crystal & space group & system & functional & remark & result & experiment \\
\hline
chalcopyrite ZnGeP$_{2}$ & No. 122 & +3% uniaxial strain parallel to [110] & HSE06 & - & calculated lowest direct band-gap energy E$_{dir}$ 1.810 eV; elastic strain energy 7.264 meV atom⁻¹; uniaxial stress (+ tensile, − compressive) 3.777 GPa & unstrained ZnGeP2 (chalcopyrite, I-42d): smallest direct gap = 2.37 eV (300 K, A transition, pseudodirect material) \\
hexagonal Cr$_{6}$NbGe$_{6}$ & No. 191 & - & r2SCAN & - & heat of formation 0.05 eV/atom & - \\
L12 Pd$_{3}$Ti & - & uniaxially strained by -3.6% along [111], zero transverse strain & HSE06 & - & calculated bandgap energy 0.00 eV & - \\
triclinic Al$_{2}$Ga$_{2}$BAs$_{5}$ & No. 1 & P1 ordered phase, 53% dissimilar pairs & r2SCAN & - & heat of formation -0.36 eV/atom & - \\
hexagonal Ir$_{6}$CrTi & No. 187 & - & SevenNet-0 (machine-learned potential) & - & G$_{VRH}$ 65.90 GPa; modulus of elasticity (Hill average) 183.5 GPa; C$_{11}$ 367.7 GPa; C$_{12}$ 240.3 GPa; C$_{13}$ 231.3 GPa; C$_{33}$ 424.4 GPa & - \\
tetragonal Al$_{2}$Ga$_{5}$Sb$_{7}$ & No. 119 & +2.4% uniaxial strain parallel to [001] & PET-MAD-S 1.6+D3(BJ) (machine-learned potential) & - & elastic strain energy 2.527 meV atom⁻¹; uniaxial stress (+ tensile, − compressive) 1.228 GPa & - \\
rhombohedral SbBSe & No. 166 & - & r2SCAN & doubtful: it includes the strain energy of another functional's geometry & heat of formation 0.53 eV/atom & - \\
FeCo2Ga4 & I4/mmm & +2.4% biaxial strain in the (001) plane & PBEsol & - & net magnetic moment μ 0.01 μB per atom & - \\
orthorhombic Mn$_{2}$Pd$_{3}$Fe$_{3}$ & No. 47 & biaxial ε$_{∥}$ = -0.8%, (001) plane & PET-OMat-S (machine-learned potential) & not the ground state & V/N 13.9 Å³/atom & - \\
In2Sb2STe5 & - & sheet, on the lattice of Bi2Sb2STe5 & HSE06 & - & electron affinity χ 4.97 eV & - \\
GaAl4P2As3 & R3m & - & TPSS & doubtful: it includes the strain energy of another functional's geometry & heat of formation -0.51 eV/atom & - \\
rhombohedral ordered PbS$_{0.5}$Se$_{0.5}$ & No. 160 & - & LDA & - & m$_{e}$* 0.25 m₀ & - \\